Simulation summary

- ZrS (P4/nmm), shear strain of +4.5% between the [100] and [001] directions: r2SCAN (remark: doubtful: the cells may differ in a second way, such as a distortion that only some of them made, so their differences needn't come from the stated change) electronic DOS in a window of about ±0.2 eV centered on the Fermi energy 0.487 states/eV per atom, avg. Fermi velocity v_F 4.773 10⁵ m/s, direction-averaged Drude plasma frequency 4.761 eV, orientationally averaged ρλ figure of merit 13.34 10⁻¹⁶ Ω m², energy relative to the unstrained structure -3.977 meV atom⁻¹, shear stress component 0.848 GPa